Compound	Symmetry	Theory	Remark	Heat of formation [eV/atom]
Mn3Ni	Pm-3m	DFT-PBE	doubtful: it includes the strain energy of another functional's geometry	0.05
TaVMoO₈	Cm, No. 8	DFT-PBEsol	-	-2.35
Hf₃VS₈	P2/m, No. 10	r2SCAN+rVV10	doubtful: it includes the strain energy of another functional's geometry	-1.64
InGa3AlSb5	Imm2	DFT-PBEsol	doubtful: it includes the strain energy of another functional's geometry	-0.09